Computed values

Within DFT-r2SCAN, the 121Sb Mössbauer effect in AuCa2Pd4Sb3 (P-4m2) is found to have an average Mössbauer isomer shift (IS) referenced to InSb of 1.24 mm/s.

C10H18N2O7Zn (P-1) was studied in DFT-HSE06, where its computed minimum direct band gap equals 4.81 eV and its computed band gap with SOC equals 4.81 eV.

PtZn2 (Cmcm) was studied in DFT-r2SCAN, where its elastic constant C44 equals 47.2 GPa, its elastic constant C55 equals 51.0 GPa and its elastic constant C66 equals 47.3 GPa.

Within DFT-r2SCAN, AlCrW2 (Immm) is found to have a density of states at the Fermi level of 0.26 per eV per atom.

Within DFT-r2SCAN, La2S3Y (P-3m1) is found to have a PDOS(E_F) of lanthanum 5d orbitals per eV per atom of La of 0.83, a PDOS(E_F) of lanthanum 4f orbitals per eV per atom of La of 0.21, a PDOS(E_F) of yttrium 4d orbitals per eV per atom of Y of 0.68 and a PDOS(E_F) of sulfur 3p orbitals per eV per atom of S of 0.067.

Within DFT-r2SCAN, InMnSc2 (P4/mmm) is found to have a formation energy per atom of -0.3 eV atom⁻¹.

Within DFT-r2SCAN, Bi2Ca2O7 (Imma) is found to have a mean Bader atomic volume of calcium of 12.6 Å^3, a mean Bader atomic volume of bismuth of 12.7 Å^3 and a mean Bader atomic volume of oxygen of 15.0 Å^3.

Within r2SCAN+U, Na2CaPuBr8 (P2/m) is found to have an energy above hull (E_hull) of 37 meV/atom and a mass density of 4.02 g/cm^3.

Ba2Cu2Se5U (C2/m) was studied in r2SCAN+rVV10, where its G-modulus equals 27.4 GPa, its modulus of elasticity equals 69.6 GPa, its transverse contraction ratio equals 0.27, its mass density equals 6.66 g/cm^3, its bulk modulus equals 50.7 GPa and its universal anisotropy index (5G_V/G_R + K_V/K_R − 6) equals 0.49.

Au5Ca2Zn4 (Immm) was studied in DFT-r2SCAN, where its unscreened intraband plasma energy equals 4.70 eV, its minimum unscreened ħω_p over polarizations equals 3.55 eV, its lowest plasmon frequency equals 8.56 eV, its localised surface plasmon Q factor (−ε_1/ε_2) for 633 nm light equals 1.2, its absorptance averaged over the solar spectrum in the opaque limit equals 29 % and its visible light transmittance of a 10 nm film equals 38 %.

CdZnTiO4 (Cmcm) was studied in DFT-r2SCAN, where its volume equals 13 A^3/atom.

Within DFT-r2SCAN, Ir2NpSi2 (P4/nmm) is found to have a magnetic moment per atom of 0.0 μ_B/atom.

Within DFT-r2SCAN, La6Mg2N (Fm-3m) is found to have a magnetic moment per atom of 0.2 μ_B/atom.

Ca4IrSn (C2/c) was studied in DFT-r2SCAN, where its reflectivity (450 nm) equals 46 %, its reflectivity (550 nm) equals 45 %, its reflectivity (633 nm) equals 47 % and its reflectivity (650 nm) equals 48 %.

Al4SiC4 (P63mc) was studied in DFT-r2SCAN, where its elastic constant C11 equals 382 GPa, its elastic constant C12 equals 120 GPa, its elastic constant C13 equals 53.6 GPa, its elastic constant C33 equals 403 GPa and its elastic constant C44 equals 121 GPa.

AsBaOSn (P6_3mc) was studied in r2SCAN+rVV10, where its mean Bader atomic volume of barium equals 27.6 Å^3, its mean Bader atomic volume of tin equals 24.9 Å^3, its mean Bader atomic volume of arsenic equals 33.3 Å^3 and its mean Bader atomic volume of oxygen equals 18.8 Å^3.